[DFT-r2SCAN] tetragonal Al1 In1 P2 [No. 115], Ca replacing Al: nearest-neighbor Ca-P distance (charge state 0) = 2.71 Å, Δr(Ca) from the lattice site, q = 0 = 0.32 Å, nearest-neighbor Ca-P distance (charge state -1) = 2.71 Å, Δr(Ca) from the lattice site, q = -1 = 0.03 Å